Simulation summary

r2SCAN meta-GGA run on GaAl3P4 (No. 215), Au_Al defect, an ordered alloy finished: QTAIM charge of the Au atom with the defect in the +1 charge state = -0.10 e, QTAIM charge of the Au atom with the defect in the -1 charge state = -0.18 e, QTAIM charge of the Au atom with the defect in the -2 charge state = -0.26 e
r2SCAN meta-GGA run on HfZrO4 (No. 65), Au_i defect finished: QTAIM charge of the Au atom with the defect in the +5 charge state = 1.59 e, QTAIM charge of the Au atom with the defect in the +4 charge state = 1.28 e, QTAIM charge of the Au atom with the defect in the +3 charge state = 1.04 e, QTAIM charge of the Au atom with the defect in the +1 charge state = 0.29 e, QTAIM charge of the Au atom with the defect in the -1 charge state = -0.51 e
r2SCAN meta-GGA run on MgZn3Se4 (No. 215), Au_i defect, an ordered alloy finished: QTAIM charge of the Au atom with the defect in the +1 charge state = -0.09 e, QTAIM charge of the Au atom with the defect in the -1 charge state = -0.89 e